Computed values

[LAK on r2SCAN geometries] amorphous oxide of Ga and Zn in the atomic ratio 2:1, Zn atom (neighbours O at 1.93, 1.95 and 1.96 Å; nearest metal Zn at 2.86 Å; 1.76 Å from the defect) at an O vacancy (charge +1; the missing O was bonded to 2 Ga and 2 Zn; nearest metals Zn at 1.8 Å, Zn at 1.8 Å, Ga at 2.1 Å, Ga at 2.4 Å and Ga at 3.5 Å) (remark: not checked against measurements; a learned potential made the glass; the isotropic part lacks core polarization; this form is never the stable one in HSE06): isotropic HFCC of ⁶⁷Zn = 87.0 MHz, smallest-magnitude principal component of the zinc-67 hyperfine interaction = 79.0 MHz, principal ⁶⁷Zn hyperfine coupling constant of intermediate magnitude = 81.0 MHz, largest-magnitude principal value of the ⁶⁷Zn hyperfine tensor = 100 MHz
[HSE06 on r2SCAN geometries] amorphous In-Ga-Zn oxide (In:Ga:Zn = 2:1:2), Zn atom (neighbours O at 1.98, 1.99, 2.06 and 2.08 Å; nearest metal Zn at 2.82 Å; 4.18 Å from the defect) at an O vacancy with one H 3.8 Å away (charge 0; as H on metal; the missing O was bonded to 2 In and 1 Zn; the metals nearest to the vacant site are Zn at 1.6 Å, Ga at 1.8 Å, Zn at 2.2 Å, Zn at 3.1 Å and In at 3.1 Å) (remark: not checked against measurements; a learned potential made the glass; the isotropic part lacks core polarization; this form is never the stable one in HSE06): isotropic HFCC of ⁶⁷Zn = 23.5 MHz, smallest-magnitude principal component of the zinc-67 hyperfine interaction = 22.7 MHz, principal ⁶⁷Zn hyperfine coupling constant of intermediate magnitude = 22.9 MHz, largest-magnitude principal value of the ⁶⁷Zn hyperfine tensor = 25.0 MHz
[HSE06 on r2SCAN geometries] amorphous In-Zn oxide (In:Zn = 1:5), Zn atom (neighbours O at 1.93, 2.02 and 2.02 Å; H at 1.67 Å; nearest metal Zn at 2.70 Å; 1.67 Å from the defect) at an O vacancy holding one H (charge 0; as H on metal; the missing O was bonded to 2 In and 1 Zn; nearest metals Zn at 2.0 Å, In at 2.1 Å, In at 2.6 Å, Zn at 2.8 Å and Zn at 3.0 Å) (remark: not checked against measurements; a learned potential made the glass; it may ionize in a larger cell; the isotropic part lacks core polarization; this form is never the stable one in HSE06): isotropic HFCC of ⁶⁷Zn = 95.0 MHz, smallest-magnitude principal component of the zinc-67 hyperfine interaction = 91.0 MHz, principal ⁶⁷Zn hyperfine coupling constant of intermediate magnitude = 91.0 MHz, largest-magnitude principal value of the ⁶⁷Zn hyperfine tensor = 104 MHz
[LAK on r2SCAN geometries] amorphous oxide of Ga and Zn in the atomic ratio 1:1, Zn atom (neighbours O at 1.87, 1.96 and 1.96 Å; nearest metal Zn at 2.91 Å; 2.21 Å from the defect) at an O vacancy holding one H (charge 0; as H on metal; the missing O was bonded to 2 Ga and 2 Zn; nearest metals Ga at 1.7 Å, Ga at 1.9 Å, Zn at 2.2 Å, Zn at 2.4 Å and Zn at 3.5 Å) (remark: not checked against measurements; a learned potential made the glass; the isotropic part lacks core polarization; this form is never the stable one in HSE06): isotropic HFCC of ⁶⁷Zn = 49.1 MHz, smallest-magnitude principal component of the zinc-67 hyperfine interaction = 39.9 MHz, principal ⁶⁷Zn hyperfine coupling constant of intermediate magnitude = 46.1 MHz, largest-magnitude principal value of the ⁶⁷Zn hyperfine tensor = 61.4 MHz
[r²SCAN] amorphous oxide of Ga and Zn in the atomic ratio 1:2, Zn atom (neighbours O at 1.96, 2.07 and 2.09 Å; H at 1.82 Å; nearest metal Zn at 2.66 Å; 1.48 Å from the defect) at an O vacancy holding one H (charge 0; as H on metal; the missing O was bonded to 4 Zn; nearest metals Zn at 1.5 Å, Zn at 1.6 Å, Zn at 1.8 Å, Zn at 2.4 Å and Zn at 3.5 Å) (remark: not checked against measurements; a learned potential made the glass; the isotropic part lacks core polarization; this form is never the stable one in HSE06): isotropic HFCC of ⁶⁷Zn = 76.7 MHz, smallest-magnitude principal component of the zinc-67 hyperfine interaction = 65.3 MHz, principal ⁶⁷Zn hyperfine coupling constant of intermediate magnitude = 72.9 MHz, largest-magnitude principal value of the ⁶⁷Zn hyperfine tensor = 92.0 MHz
[LAK on r2SCAN geometries] a-InGaZnO4 (cooling rate 270 K/ps), Zn atom (neighbours O at 1.80, 1.92 and 2.01 Å; nearest metal Ga at 3.08 Å; 2.19 Å from the defect) at an O vacancy with one H 3.7 Å away (charge 0; as H on metal; the missing O was bonded to 2 In and 1 Ga; the metals nearest to the vacant site are In at 2.0 Å, Zn at 2.2 Å, Zn at 2.6 Å, Zn at 2.7 Å and Ga at 2.9 Å) (remark: not checked against measurements; a learned potential made the glass; it may ionize in a larger cell; the isotropic part lacks core polarization): isotropic HFCC of ⁶⁷Zn = -6.8 MHz, smallest-magnitude principal component of the zinc-67 hyperfine interaction = -3.2 MHz, principal ⁶⁷Zn hyperfine coupling constant of intermediate magnitude = -7.4 MHz, largest-magnitude principal value of the ⁶⁷Zn hyperfine tensor = -9.7 MHz
[HSE06 on r2SCAN geometries] amorphous Ga-Zn oxide (Ga:Zn = 1:5), Zn atom (neighbours O at 1.92, 1.98, 2.02 and 2.06 Å; nearest metal Zn at 2.70 Å; 7.05 Å from the defect) at an O vacancy holding one H (charge 0; as H on metal; the missing O was bonded to 2 Ga and 1 Zn; nearest metals Ga at 1.9 Å, Ga at 2.1 Å, Zn at 2.5 Å, Zn at 2.8 Å and Zn at 2.8 Å) (remark: not checked against measurements; a learned potential made the glass; it may ionize in a larger cell; the isotropic part lacks core polarization; this form is never the stable one in HSE06): isotropic HFCC of ⁶⁷Zn = 8.3 MHz, smallest-magnitude principal component of the zinc-67 hyperfine interaction = 8.1 MHz, principal ⁶⁷Zn hyperfine coupling constant of intermediate magnitude = 8.2 MHz, largest-magnitude principal value of the ⁶⁷Zn hyperfine tensor = 8.5 MHz